Calculations on hexagonal Ti (10-10)/orthorhombic Rb2ZnCl4 (011) with r²SCAN+rVV10 (remark: this method failed a lab check: work of separation) yield an interfacial work of separation of 1.49 J/m^2.
With r²SCAN+rVV10, we obtain for monoclinic Pd5B2 (100)/cubic ScS (100) an interfacial work of separation of 2.39 J/m^2, a minimum interfacial distance of 2.40 angstrom and a Φ(film) − Φ(substrate) of 1.70 eV.
With r²SCAN+rVV10, we obtain for hexagonal PbI2 (0001) [4H polytype]/InSe (0001) (P63/mmc), coincidence cell 2 an interfacial work of separation of 0.171 J/m^2, a minimum interfacial distance of 3.69 angstrom and an interface dipole Δ of -0.0621 eV.
Calculations on hexagonal Ba4Ta2O9 (10-10)/zircon-type TaBO4 (100), coincidence cell 2 with r²SCAN+rVV10 yield an interfacial work of separation of 0.647 J/m^2, a minimum interfacial distance of 1.93 angstrom and an interface dipole Δ of -3.18 eV.